First-principles data

crystal	theory	remark	result
Pt on S's site in free-standing monolayer 1T-SnS2	r2SCAN+rVV10	a further charge may be stable	lowest-energy charge state for a mid-gap Fermi level 0.00 e
Nb adsorbed on free-standing single-layer 2H-WSe2	dielectric-dependent range-separated hybrid r2SCAN	a charge is only barely stable	lowest-energy charge state for a mid-gap Fermi level 0.00 e; upper end of the range of stable charges 2 e; lowest accessible stable charge state q -1 e
interstitial of H within the atomic layer of free-standing single-layer GaSe	rev-vdW-DF2	-	lowest-energy charge state for a mid-gap Fermi level 1 e
Sn on B's site beside O on N's site in free-standing monolayer h-BN	dielectric-dependent range-separated hybrid r2SCAN	-	lowest-energy charge state for a mid-gap Fermi level 0.00 e; upper end of the range of stable charges 1 e; lowest accessible stable charge state q -1 e